Calculated properties

1. willemite (zinc silicate): LDA (remark: doubtful: it includes the strain energy of another functional's geometry) energy of formation -2.36 eV per atom [observed: formation enthalpy = -1636.7 kJ/mol (298 K)]
2. Hf₂Ni (I4/mcm, #140): TM (remark: doubtful: it includes the strain energy of another functional's geometry) energy of formation -0.32 eV per atom
3. Ni₂AgSn (Ama2, #40): PBEsol energy of formation -0.02 eV per atom
4. Ca₃Pd₄Sn₂ (C2/m, #12): r2SCAN+SOC (remark: doubtful: it includes the strain energy of another functional's geometry) energy of formation -0.77 eV per atom
5. HfIrCoAl (F4̄3m, #216): vdW-DF-cx (remark: doubtful: it includes the strain energy of another functional's geometry) energy of formation -0.80 eV per atom
6. Ba₄Mg₄Ag₄Al₃Ga (R3m, #160): PBEsol energy of formation -0.18 eV per atom
7. InGa₄P₄Sb (Imm2, #44): r2SCAN+SOC (remark: doubtful: it includes the strain energy of another functional's geometry) energy of formation -0.39 eV per atom
8. HfTe₂Cl₂ (C2/m, #12): WC (remark: doubtful: it includes the strain energy of another functional's geometry) energy of formation -1.14 eV per atom
9. K₂TlInAu₄I₈ (P222, #16): PBEsol energy of formation -0.64 eV per atom
10. Rb₂GeClI₂Br (Immm, #71): PET-MAD-S 1.6 (machine-learned potential) energy of formation -1.46 eV per atom
11. Pt2CuZn (I4/mmm): PBEsol energy of formation -0.37 eV per atom
12. Ga₅PAs₂Sb₂ (I4̄m2, #119): PBEsol energy of formation -0.21 eV per atom
13. gamma2-Mn₅Al₈: PBEsol energy of formation -0.21 eV per atom [observed: formation enthalpy = -40.8 kcal/mol (298 K)]
14. MnNiS4 (C2/m), sheet, 1 layer: PET-OMat-S (machine-learned potential) (remark: doubtful: it includes the strain energy of another functional's geometry) energy of formation -0.39 eV per atom
15. Hf₂ZnN (R3̄m, #166): r²SCAN energy of formation -1.05 eV per atom
16. Ti₂CrAg (P4/mmm, #123): MS0 (remark: doubtful: it includes the strain energy of another functional's geometry) energy of formation -0.03 eV per atom
17. Nb₂W₃Mo₄ (P3̄m1, #164): HSE06 (remark: doubtful: it includes the strain energy of another functional's geometry) energy of formation -0.11 eV per atom
18. Sr₂PbSnO₆ (P2₁/c, #14): PBEsol+D3(BJ) (remark: doubtful: it includes the strain energy of another functional's geometry) energy of formation -2.21 eV per atom
19. Ta₃V₂C₅ (C2/m, #12): r2SCAN+SOC (remark: doubtful: it includes the strain energy of another functional's geometry) energy of formation -0.66 eV per atom
20. Hf₄ZrS₅Se₅ (Cm, #8): rVV10 energy of formation -1.49 eV per atom
21. Hf2TiNi (P4/mmm): r²SCAN energy of formation -0.17 eV per atom
22. AgSn₂Sb (R3̄m, #166): r²SCAN energy of formation 0.13 eV per atom
23. HfZr₂NbN₄ (R3m, #160): PBEsol energy of formation -1.73 eV per atom
24. TiAuCu₂ (Fm3̄m, #225): RPA@r2SCAN energy of formation -0.19 eV per atom